At the HSE06+D3 level, ScGaS3 in P21/m shows a calculated band gap of 2.9 eV.
According to DFT (r2SCAN), Ti₂InAl in P4/mmm has a resistivity–mean free path product in the basal plane of 8.438 10⁻¹⁶ Ω m² and a ρ × λ parallel to the c axis of 41.98 10⁻¹⁶ Ω m².